compound, space group, method, density of electronic states at εF [per eV per atom]
La2Au5Sn3, C2/c, DFT-r2SCAN, 0.45